DFT results

Task: estimate the LAK on r2SCAN geometries result for an O atom (bonded to 1 In and 2 Ga at 1.85 to 2.04 Å) in low-density non-crystalline InGaZnO₄ (mass density 4.75 g/cm³) (defect-free, quenched sample 3) (remark: such values missed their lab check; a learned potential made the glass).
Answer: C_Q (e²qQ/h) of ¹⁷O 5.07 MHz

Q: What does scalar-relativistic r2SCAN give for an isolated pair of neutral I and Xe atoms (lowest electronic state found, classical scattering by the repulsive part of the potential, I striking Xe at rest, by laboratory energy) (remark: not checked against measurements)?
A: The −(1/N)(dE/dx)_n at E = 197 eV is 652 eV Å², the −(1/N)(dE/dx)_n at E = 590 eV is 1190 eV Å², the −(1/N)(dE/dx)_n at E = 1967 eV is 2160 eV Å² and the −(1/N)(dE/dx)_n at E = 5900 eV is 3400 eV Å².

Q: What does RPBE//rev-vdW-DF2 give for cyclo[C(CHCH₂)CHCHCHCH]_ad + O_ad → cyclo[C(CHCH)CHCHCHCH]_ad + OH_ad on the (101̄1) surface of Ru (remark: not checked against measurements)?
A: The surface reaction energy ΔE, each adsorbate in its own cell is 0.38 eV.

Task: estimate the RPBE + transition-state theory with r2SCAN vibrations result for Al₂Ti (Cmmm) (0.2 at.% excess Al, with the a axis shorter than b) (remark: the same calculation in r2SCAN missed its lab check on diffusion in compounds; a lower path may exist).
Answer: Arrhenius activation energy of the c-axis mass-transport diffusion coefficient of complete formula units (not a tracer coefficient) at 300 °C 3.15 eV, log10 of the mass-transport (not tracer) diffusion coefficient of whole formula units in cm²/s at 100 °C along the c axis -45.0, log10 of the mass-transport (not tracer) diffusion coefficient of whole formula units in cm²/s at 300 °C along the c axis -30.2 and log10 of the mass-transport (not tracer) diffusion coefficient of whole formula units in cm²/s at 400 °C along the c axis -26.1

Q: What does PBEsol on r2SCAN geometries give for an extra La atom in amorphous Al2O3 (charge +3, Fermi level at mid-gap, mean over cells' lowest sites) (remark: not checked against measurements; a learned potential made the glass; the glass settled further in some cells)?
A: The formation energy with μ_La = E(bulk La) is -3.07 eV and the solution energy with a gas-phase La atom as reference is -7.82 eV.

Q: What does ωB97M-V//r2SCAN+rVV10 give for the reaction Zn* + TMEDA(g) → Zn(TMEDA)* (TMEDA = tetramethylethylenediamine) at a top Zn atom (originally bonded to 4 F and 1 O) on surface-fluorinated wurtzite ZnO(101̄0), θ(F) = 11.9 nm⁻² (1.34 nm² cell) (remark: not checked against measurements; a state may be metastable; the surface is metastable, as it has a lower form)?
A: The ΔE of ligand uptake is -2.15 eV.

Task: estimate the rev-vdW-DF2 result for SiCl₂F₂ adsorbed on Si-terminated MnP-type RhSi(011) (axes b < a < c) (remark: this method missed its lab check on binding energies).
Answer: Gibbs adsorption energy within the harmonic approximation at 200 °C and 10 Pa 0.83 eV, Gibbs adsorption energy within the harmonic approximation at 300 °C and 10 Pa 1.06 eV and Gibbs adsorption energy within the harmonic approximation at 400 °C and 10 Pa 1.30 eV

Task: estimate the DFT (PBEsol) result for Mo on Au's site in Au (Fm-3m) (remark: this method missed its lab check).
Answer: ΔE_f at a hydrostatic volume change ΔV/V_0 = -1.5% -13 meV, ΔE_f at a hydrostatic volume change ΔV/V_0 = +1.5% 11 meV, strain-induced change in formation energy, (111) biaxial strain of -2% -53 meV, strain-induced change in formation energy, (111) biaxial strain of +2% -17 meV, change in defect formation energy at -1% strain under uniaxial stress along [100] -3 meV and change in defect formation energy at +1% strain under uniaxial stress along [100] -4 meV

Task: estimate the LAK on r2SCAN geometries result for an O atom (bonded to 3 Ga at 1.83 to 2.03 Å) in amorphous InGaZnO_x (In/Ga/Zn molar ratio 1/2/1) (defect-free, quenched sample 2) (remark: such values missed their lab check; a learned potential made the glass).
Answer: C_Q (e²qQ/h) of ¹⁷O 4.84 MHz

Task: estimate the r2SCAN+rVV10 result for 1,2,4-triazole adsorbed on α-cristobalite SiO2(101) with 2.4 OSiMe3 and 2.4 OH per nm² (coverage 0.61 per nm², intact) (remark: not checked against measurements; distant slab atoms move, so it may depend on the cell's size; one of several forms of this termination).
Answer: E_slab+ads − E_slab − E_ads,free -0.90 eV

Task: estimate the DD-RSH-CAM result for interstitial Ru in c-BAs (remark: a lower state may be missing; less sure for a partly filled d or f shell; this method missed its lab check).
Answer: ε(0/+1) − E_v 0.35 eV and E_c − ε(0/+1) 1.44 eV

Q: What does HISS give for an N vacancy near the interface of pseudomorphic Al0.25Ga0.75N on GaN(0001) (6.0 Å into the Al0.25Ga0.75N from interface 1, the Ga face, (0001), of GaN against Al0.25Ga0.75N, at a site bonded to 1 Al + 3 Ga) (remark: one site in one model; a metastable level in HSE06; the same calculation in HSE06 missed its lab check)?
A: The E(+3/+2) − E_V, with E_V of GaN is 1.16 eV and the E(+2/+1) − E_V, with E_V of GaN is 0.96 eV.